MgV2Si4O10F2 [C2/m] by r2SCAN => ρ_calc 3.12 g/cm³, energy relative to competing phases 21 meV atom⁻¹, energy of cohesion 6.13 eV/atom